DFT results

| Crystal | Space group | Case | Method | Remark | ΔE_f [eV] |
|---|---|---|---|---|---|
| monoclinic Ge5Si | C2 | neutral interstitial copper, 48-site supercell, μ_Si at the Si-rich limit | r2SCAN+SOC | doubtful: it includes the strain energy of another functional's geometry | 1.1 |
| monoclinic Ga4MgO8Zn | C2/m | neutral vacancy on the oxygen sublattice (next to 3 Ga and 1 Mg), supercell size: 28 atoms, reference: pure elements | HSE06 | doubtful: it includes the strain energy of another functional's geometry | 5.3 |
| monoclinic C8Si5W3 | Pm | neutral vacancy on the tungsten sublattice (site 1 of 3), supercell size: 64 atoms, reference: pure elements | HSE06 | doubtful: it includes the strain energy of another functional's geometry | 1.4 |
| monoclinic I | P2/c | neutral vacancy (site 2 of 2), supercell size: 32 atoms, reference: pure elements | HSE06+D3(BJ) | doubtful: it includes the strain energy of another functional's geometry | 1.7 |
| tetragonal As4CuZr2 | P-4m2 | neutral interstitial krypton, supercell size: 28 atoms, reference: pure elements | r2SCAN+rVV10+SOC | doubtful: it includes the strain energy of another functional's geometry | 6.3 |
| triclinic ordered Ga0.625Al0.375As | P1 | neutral interstitial lithium, supercell size: 32 atoms, reference: pure elements | r²SCAN | - | 0.4 |
| cubic Ga4W | Im-3m | neutral vacancy on the gallium sublattice, 40-site supercell, μ_W at the W-rich limit | r2SCAN+D3(BJ)-ATM | - | 3.7 |
| rhombohedral In4Pd3Pt | R-3m | neutral antisite palladium on the indium sublattice (next to 7 Pd and 1 Pt), supercell size: 32 atoms, reference: pure elements | PET-MAD-S 1.6 (machine-learned potential) | - | 0.1 |
| monoclinic PdSb4Si2Ti8 | C2 | neutral antisite palladium on the silicon sublattice, supercell size: 30 atoms, reference: pure elements | r²SCAN | - | 1.3 |
| hexagonal GaSb2Ti3Zr3 | P-62m | neutral vacancy on the zirconium sublattice, supercell size: 27 atoms, reference: pure elements | PBEsol | - | 3.3 |
| LaPd4P2 | P42/mnm | neutral N interstitial, 28-atom cell, from the pure elements | optB88-vdW | doubtful: it includes the strain energy of another functional's geometry | 0.3 |
| In5AlAs3Sb3 | P3m1 | neutral As vacancy (site 2 of 3), 36-atom cell, from the pure elements | vdW-DF2 | doubtful: it includes the strain energy of another functional's geometry | 0.6 |
| CrRu5 | Cm | neutral Ru vacancy (site 2 of 5), 36-atom cell, Cr-rich | r²SCAN | - | 2.7 |
| monoclinic AgAsGeO5 | C2/c | neutral interstitial hydrogen, supercell size: 32 atoms, reference: pure elements | LDA | doubtful: it includes the strain energy of another functional's geometry | 0.0 |
| orthorhombic AgLaSe3Sr | Cmcm | neutral interstitial hydrogen, supercell size: 36 atoms, reference: pure elements | HSE06 | doubtful: it includes the strain energy of another functional's geometry | 2.2 |
| monoclinic AgCa3Mg2 | C2/m | neutral vacancy on the magnesium sublattice (next to 2 Ag, 8 Ca and 4 Mg), supercell size: 36 atoms, reference: pure elements | PBEsol | - | 0.7 |
| tetragonal Co9NbTaTi | P4mm | neutral vacancy on the cobalt sublattice (next to 8 Co and 4 Nb), supercell size: 48 atoms, reference: pure elements | PET-OMat-S (machine-learned potential) | - | 1.7 |
| tetragonal PtRh2S4 | I41/amd | neutral antisite platinum on the rhodium sublattice, supercell size: 28 atoms, reference: pure elements | PBEsol | - | 0.4 |
| Ca2LuSbO6 | R-3 | neutral O vacancy, 40-atom cell, from the pure elements | MACE-MPA-0 (machine-learned potential) | - | 4.3 |
| Ga4P3As | R3m | neutral Ga vacancy (site 5 of 8), 48-atom cell, from the pure elements | LDA | doubtful: it includes the strain energy of another functional's geometry | 4.4 |
| AuAgBiSe3 | P21/m | neutral Ag vacancy, 24-atom cell, from the pure elements | MACE-MPA-0 (machine-learned potential) | doubtful: the cells may differ in a second way, such as a distortion that only some of them made, so their differences needn't come from the stated change | 0.6 |
| tetragonal GaLa2Pt3Si4 | P-4m2 | neutral vacancy on the silicon sublattice (site 2 of 3), supercell size: 30 atoms, reference: pure elements | PBEsol | - | 2.2 |
| trigonal As4Cu2Fe2Sr3 | P-3m1 | neutral vacancy on the copper sublattice, supercell size: 33 atoms, reference: pure elements | r²SCAN | - | 0.4 |
| tetragonal AlHfNbO6 | P42nm | neutral antisite niobium on the hafnium sublattice, supercell size: 36 atoms, reference: pure elements | r²SCAN | doubtful: two programs disagree under PBEsol | 2.8 |